Au1 Bi4 Pd2 (R-3m) | DFT (PBEsol) | E_form -0.23 eV per atom
Co1 Ir1 Lu2 (P4/mmm), at a pressure of 2.5 GPa | DFT (r2SCAN) | lattice constant a 4.667 angstrom | lattice parameter c 3.296 angstrom | mass density 13.90 g/cm^3 | ⟨dNN⟩ 2.857 angstrom | shortest Co–X distance (X in the first shell) 2.857 angstrom | longest Co bond length in the first coordination shell 2.857 angstrom
As4 Pt4 Y3 (Immm) | HSEsol | calculated electronic band gap 0.00 eV
Al4GaN5 (I-4) | DFT (r2SCAN) | mass density 3.878 g/cm^3 | ⟨dNN⟩ 1.895 angstrom | lattice constant a 6.947 angstrom | lattice parameter c 4.395 angstrom | mean distance between the nitrogen site and the 4 closest atoms 1.903 angstrom
Bi2 Ga1 Sb1 Te6 (Cm) | rVV10 | E_form -0.16 eV per atom
Au3AsS4 (Pmn21) | hybrid DFT (HSE06) (remark: doubtful: it relaxed to a cell whose proportions differ from the given one's by over 8%) | E_form 0.04 eV per atom
Ca2 P3 Pt7 Zr1 (I-4m2) | hybrid DFT (HSE06) | E_form -1.16 eV per atom
O6 Pd2 Se1 Te1 (Cm) | PBE0 | calculated electronic band gap 3.36 eV